Calculated properties

Mg (I4/mmm) was studied in RPBE (remark: the lattice has imaginary phonons at 295 K in one or more functionals), where its unit cell dimension a equals 3.6777 Å and its c equals 3.5011 Å.

polar orthorhombic (Pca21) Hf0.5Zr0.5O2 with Si on 6.25% of the cation sites (stress-free, one quasi-random Hf15Zr15Si2O64 cell) was studied in PBEsol (remark: not checked against measurements), where its a-axis length equals 5.283 Å, its b-axis lattice parameter equals 5.018 Å and its lattice parameter c equals 5.035 Å.

AlN in the NaCl (B1) structure containing 8.33% calcium and 8.33% hafnium on the metal sites (fully relaxed Al40Ca4Hf4N48 supercell, one special quasi-random structure) was studied in r2SCAN (remark: not checked against measurements), where its a-axis length equals 4.180 Å.

Within LDA, GaN in the NaCl (B1) structure containing 8.33% magnesium and 8.33% zirconium on the metal sites (fully relaxed Ga40Mg4Zr4N48 supercell, one special quasi-random structure) (remark: not checked against measurements) is found to have an a-axis length of 4.233 Å.